With r2SCAN meta-GGA, we obtain for MgZnHgO3 (P2/m) (-2% uniaxial strain along [001]) a lowest zone-centre optic mode frequency (negative when imaginary) of 66.79 cm-1, an ε$_∞$ (isotropic average) of 5.433 and a n$_{avg}$ (long-wavelength limit, mean over directions) of 2.331.
Calculations on rock-salt ScS (Fm-3m) (-0.75% uniaxial strain along [001]) with optB86b-vdW yield a lowest zone-centre optic mode frequency (negative when imaginary) of 317.6 cm-1.
Calculations on TiGeO$_4$ (#119) (under biaxial strain of -1.2% in the (110) plane) with HSE06 hybrid DFT yield a lowest zone-centre optic mode frequency (negative when imaginary) of 192.6 cm-1.
Calculations on WInO4 (Cmmm) (+3% biaxial strain in the (001) plane) with HSE06 hybrid DFT yield a lowest zone-centre optic mode frequency (negative when imaginary) of 107.0 cm-1.
With HSE06 hybrid DFT, we obtain for Ti (P6/mmm) (-1.5% uniaxial strain along [0001]) a lowest zone-centre optic mode frequency (negative when imaginary) of 112.2 cm-1.
With PET-MAD-S 1.6 (machine-learned potential), we obtain for La$_2$InTe (#63) a lowest zone-centre optic mode frequency (negative when imaginary) of 37.19 cm-1.
Calculations on InB2AsSb2 (P3m1) with HSE06 hybrid DFT yield a lowest zone-centre optic mode frequency (negative when imaginary) of 18.70 cm-1.
Calculations on Cd$_2$SnPbPAs$_3$ (#1) with r2SCAN meta-GGA yield a lowest zone-centre optic mode frequency (negative when imaginary) of 43.53 cm-1.
Calculations on PdTe2 (P-3m1) (-0.75% uniaxial strain along [0001]) with HSE06 hybrid DFT yield a lowest zone-centre optic mode frequency (negative when imaginary) of 60.30 cm-1.
With r2SCAN+D3(BJ), we obtain for Hf$_2$TaSe$_4$Te$_2$ (#156) (uniaxial strain ∥ [1$\bar{1}$00]: +1%) a lowest zone-centre optic mode frequency (negative when imaginary) of 17.58 cm-1.
Calculations on stibnite diantimony trisulfide with r2SCAN+D3(BJ) yield a lowest zone-centre optic mode frequency (negative when imaginary) of 23.78 cm-1.
Calculations on CaAl$_2$B$_2$O$_7$ (#155) with PET-MAD-S 1.6 (machine-learned potential) yield a lowest zone-centre optic mode frequency (negative when imaginary) of 37.68 cm-1, a Tr(κ$_L$)/3 at 300 K of 3.161 W/m·K, a phonon thermal conductivity κ$_{ph}$ in the plane normal to c at 300 K of 3.271 W/m·K, a phonon thermal conductivity along the c-axis at 300 K of 2.941 W/m·K and an isotropic average of the lattice thermal conductivity tensor at 300 K in the absence of isotopic disorder of 3.168 W/m·K.